Pd3SnGeSb in Pnma
functional: r2SCAN
atomic volume: 18.9 Å^3/atom